Simulation summary

hydroxylated monoclinic HfO2(-111), with 2.3 terminal OH, 2.3 bridging OH and 2.3 H2O per nm², surface O atom (bonded to H and Hf, and to Al of the adsorbate; 0.2 Å below the adsorbate-free surface's top heavy atom) beside the adsorbed product of the step O-H* + AlMe3 → O-AlMe2* + CH4, coverage 0.76 per nm²
functional: r2SCAN on r2SCAN+rVV10 geometries
remark: the product may have lower forms
Bader charge on O in the ground state: -1.42 e
O Bader charge (core-hole state, incl. hole charge): -0.88 e

hydroxylated (0001) surface of hexagonal La2O3 with 10.0 OH groups per nm², surface O atom (bonded to H and 2 La; accepting an H bond from O, donating an H bond to Cl; level with the adsorbate-free surface's top heavy atom) beside reacted SiHCl3 (split into Cl2HSi (on O) and Cl (on La)), at a coverage of 0.83/nm²
functional: r2SCAN on r2SCAN+rVV10 geometries
remark: one of several forms of this termination; the surface is metastable, as it has a lower form; other products may be lower
Bader charge on O in the ground state: -1.35 e

hydroxylated monoclinic ZrO2(-111), with 4.5 bridging OH per nm², surface O atom (bonded to H and Zr, and to Ga of the adsorbate; 0.9 Å above the adsorbate-free surface's top heavy atom) beside intact adsorbed GaEt3, coverage 0.75 per nm²
functional: r2SCAN on r2SCAN+rVV10 geometries
remark: a bond of the surface opens
Bader charge on O in the ground state: -1.30 e
O Bader charge (core-hole state, incl. hole charge): -0.82 e

amorphous SiO2 slab with 2.1 –OSiMe3/nm² and 2.1 OH/nm² on its surface, O atom (in C3H6O2; bonded to H and C; donating an H bond to O) of reacted EtCOOH (turned into C4H9O2 (with CH3 from the slab, on Si)), at a coverage of 0.69/nm²
functional: r2SCAN on r2SCAN+rVV10 geometries
remark: one small patch, and a learned potential made the glass; the surface is metastable, as it has a lower form; other products may be lower
Bader charge on O in the ground state: -1.17 e
O Bader charge (core-hole state, incl. hole charge): -0.78 e
change in adsorbate Bader electron population from the ground state to the core-hole state (overestimates electron transfer): 0.27

alpha-Al2O3 in R-3c, no. 167, Re_Al, charge -2, atom: O with 3 Al at 1.77 to 1.90 Å and 1 Re at 2.16 Å, 2.2 Å from the defect
functional: r²SCAN
ground-state Bader charge of O: -1.61 e
shift in the QTAIM atomic charge of O from its value in the defect-free crystal: 0.06 e

amorphous InGaZnO4 with 6.9 OH per nm², surface O atom (bonded to Zn and Ga, and to Si of the adsorbate; 0.5 Å below the adsorbate-free surface's top heavy atom) beside intact adsorbed SiH2(NHtBu)2, coverage 0.43 per nm²
functional: r2SCAN on r2SCAN+rVV10 geometries
remark: one small patch, and a learned potential made the glass; the surface is metastable, as it has a lower form; a bond of the surface opens
Bader charge on O in the ground state: -1.44 e
O Bader charge (core-hole state, incl. hole charge): -0.87 e

ordered Hf0.5Zr0.5O2 in Pc, no. 7, Ta_Hf–La_Hf, ferroelectric orthorhombic phase with alternating (001) planes of Hf and Zr, q = -2
functional: r²SCAN
remark: the ground state's spin is unsure
Bader charge on a single O atom at 4.1 Å from the defect centre: -1.33 e
Bader charge on a single Zr atom at 4.7 Å from the defect centre: 2.65 e

clean β-Ga2O3(010) slab, surface O atom (bonded to 2 Ga, and to Si of the adsorbate; 0.2 Å above the adsorbate-free surface's top heavy atom) beside reacted SiMe3Cl (split into C3H9Si (on O) and Cl (on Ga)), at a coverage of 0.73/nm²
functional: r2SCAN on r2SCAN+rVV10 geometries
remark: the surface is metastable, as it has a lower form; other products may be lower
Bader charge on O in the ground state: -1.46 e
O Bader charge (core-hole state, incl. hole charge): -0.87 e